Calculated properties

* AuSO4 (space group P-1): r²SCAN+rVV10 average Au vibrational frequency ωav 112 cm^-1, average S vibrational frequency ωav 648 cm^-1, average O vibrational frequency ωav 516 cm^-1
* C24H20BCs (space group I-42m): r²SCAN+rVV10 average Cs vibrational frequency ωav 70 cm^-1, average B vibrational frequency ωav 824 cm^-1, average C vibrational frequency ωav 830 cm^-1, average H vibrational frequency ωav 1649 cm^-1
* Cu4P3Se4 (space group P-1): r²SCAN average Cu vibrational frequency ωav 118 cm^-1, average P vibrational frequency ωav 331 cm^-1, average Se vibrational frequency ωav 148 cm^-1
* Ti(TeO3)2 (space group P21/c): r²SCAN average Ti vibrational frequency ωav 299 cm^-1, average Te vibrational frequency ωav 178 cm^-1, average O vibrational frequency ωav 419 cm^-1
* calcium nickel platinum oxide (CaNiPt3O8) (space group R-3m): r²SCAN+U average Ca vibrational frequency ωav 193 cm^-1, average Ni vibrational frequency ωav 214 cm^-1, average Pt vibrational frequency ωav 203 cm^-1, average O vibrational frequency ωav 498 cm^-1
* Ba3Te2O9 (space group P63/mmc): r²SCAN average Ba vibrational frequency ωav 94 cm^-1, average Te vibrational frequency ωav 247 cm^-1, average O vibrational frequency ωav 415 cm^-1
* strontium calcium aluminum phosphide (Sr2CaAl2P4) (space group C2/m): r²SCAN average Sr vibrational frequency ωav 102 cm^-1, average Ca vibrational frequency ωav 191 cm^-1, average Al vibrational frequency ωav 287 cm^-1, average P vibrational frequency ωav 245 cm^-1
* ordered GeTe0.5Se0.5 (space group R3m): r²SCAN+rVV10 average Ge vibrational frequency ωav 128 cm^-1, average Te vibrational frequency ωav 106 cm^-1, average Se vibrational frequency ωav 114 cm^-1
* Zn(NO3)2 (space group R-3): r²SCAN average Zn vibrational frequency ωav 148 cm^-1, average N vibrational frequency ωav 947 cm^-1, average O vibrational frequency ωav 501 cm^-1
* Lu(OH)2Cl (space group P21/m): r²SCAN+rVV10 average Lu vibrational frequency ωav 127 cm^-1, average O vibrational frequency ωav 445 cm^-1, average H vibrational frequency ωav 1653 cm^-1, average Cl vibrational frequency ωav 172 cm^-1
* langasite-type Ca3Ga3NbSi2O14: r²SCAN average Ca vibrational frequency ωav 188 cm^-1, average Ga vibrational frequency ωav 247 cm^-1, average Nb vibrational frequency ωav 249 cm^-1, average Si vibrational frequency ωav 586 cm^-1, average O vibrational frequency ωav 474 cm^-1
* Nd2CoMnO6 (space group P21/c): r²SCAN+U average Nd vibrational frequency ωav 136 cm^-1, average Co vibrational frequency ωav 232 cm^-1, average Mn vibrational frequency ωav 346 cm^-1, average O vibrational frequency ωav 412 cm^-1